Within DFT (PBEsol), InPd4NiSn2 (No. 38) is found to have a density of 10.72 g/cm³, a mean distance to the nearest neighbour of 2.678 Å, a lattice constant a of 4.243 Å, a lattice constant b of 7.326 Å, a lattice constant c of 8.341 Å and a mean distance from the In site to its 12 nearest neighbours of 2.881 Å.